{"formula": "NiSi(010) (clean surface, Pnma indexing, b = shortest axis)", "case": "surface Si atom (bonded to 4 Ni and Si, and to Cl and Zr of the adsorbate; level with the adsorbate-free surface's top heavy atom) beside intact adsorbed ZrCl4, coverage 0.89 per nm²", "xc": "RPBE ΔSCF on r2SCAN+rVV10 geometries", "remark": "its lab check passed, but had no case like this; the thin slab distorts; the surface is metastable, as it has a lower form; a bond of the surface opens", "EB(Si 2p3/2) (EF = 0, calibrated to one experimental line) [eV]": 99.98, "binding energy offset of the silicon 2p3/2 photoemission peak from the substrate's own peak [eV]": 0.30}
{"formula": "wurtzite AlN", "sg": "P63mc", "case": "C on N's site next to interstitial H, charge +1, spin 1/2, about Cs symmetry, nucleus: Al with 3 N at 1.84 to 1.85 Å and 1 C at 2.22 Å, 2.22 Å from the atom with the most spin", "xc": "HSE06 hybrid DFT", "²⁷Al nuclear quadrupole coupling constant (NQCC) [MHz]": 21.5, "ηQ": 0.07, "local spin population from Voronoi analysis [electrons]": 0.053, "PAW-sphere s spin population of the atom [electrons]": -0.003, "p contribution to the site's PAW-sphere spin magnetisation [electrons]": 0.020, "d-projected spin magnetization within the atom's PAW sphere [electrons]": 0.015}